tetragonal ordered RuSn0.5Ge0.5 (P4/mmm, no. 123) by r2SCAN meta-GGA -> NN Ru–Ge separation 2.63 Å, NN Ru–Sn separation 2.77 Å